DFT results

[PBE] LaRhSi3 (I4mm): formation enthalpy = -0.83 eV/atom
[PBEsol] Sr2Pb2ZrSnTi2O12 (I4mm) (remark: doubtful: the cell and its end members may not have kept one structure): enthalpy of mixing ΔH_mix from the P4mm end members SrPbZrTiO6 and SrPbSnTiO6 = -5.572 meV/atom
[PBE] tetragonal Cu6CoPt (#123): lattice constant a = 3.689 Å, c = 7.272 Å, ρ = 10.66 g cm⁻³, mean nearest-neighbour distance = 2.557 Å, average distance from Cu to its 12 nearest neighbors = 2.596 Å
[revPBE] W3S5Te, V(W) (q = 0) (next to 5 S and 1 Te) in a sheet, 27-atom supercell: calculated largest energy gap near the Fermi level = 0.691 eV, calculated HOMO-LUMO gap = 0.088 eV
[rev-vdW-DF2] rhombohedral Sn4C3Ge (#160), Sn(Ge) (q = 0), 32-atom supercell, referenced to the pure elements (remark: doubtful: it includes the strain energy of another functional's geometry): E_f = 0.91 eV
[SevenNet-l3i5 (machine-learned potential)] hexagonal VTl2CS (#187): Hill shear modulus = 27.32 GPa, modulus of elasticity (Hill average) = 73.49 GPa, elastic modulus C11 = 148.4 GPa, elastic modulus C12 = 115.1 GPa, elastic modulus C13 = 12.81 GPa, elastic modulus C33 = 151.7 GPa
[PBE+D3(BJ)] monoclinic BiSbBr6 (#5), 2D slab, 1 ML: energy of cleavage = 0.17 J/m^2
[PBEsol] rhombohedral zinc metasilicate (#155), Ga(Si), site fraction 1/8: lattice constant a = 4.933 Å, c = 12.88 Å, mean dopant-site bond length (CN = 6) = 1.990 Å, relative variation of the volume per atom = 1.502 %